First-principles data

Ca substituting for Lu in YLuO₃ in P3̄m1 (1 in every 6 substituted) was studied in DFT (PBEsol) (remark: doubtful), where its calculated width of the largest electronic gap close to EF equals 4.293 eV.